Computed values

| Compound | Space group | Case | Theory | Remark | Relative energy vs. the C222 ordering with 67% heteroatomic pairs [meV per atom] |
|---|---|---|---|---|---|
| SnSi2O6 | C222 | ordered, space group P2, 33% unlike pairs | PBEsol+D3(BJ) | doubtful: it includes the strain energy of another functional's geometry | 14.41 |